Calculated properties

compound  space group  system  functional  PM-state E_gap (DMFT) [eV]  DMFT mass renormalization  electronic specific heat coefficient γ per formula unit from dynamical mean-field theory [mJ/(mol K²)]  largest long-lived local moment along one axis in paramagnetic DMFT [Bohr magnetons]  maximum instantaneous local moment along a single axis (DMFT) [Bohr magnetons]
Mn2SiC  P63/mmc  double counting: fixed, bands: pbesol, kelvin: 600  PBEsol+DMFT at 600 K with a fixed double counting, paramagnetic  0.0  3.32  70.4  1.33  2.27